Cs2Li2PbO4 [P-1] | r2SCAN | formation energy from the elements: -1.5 eV/atom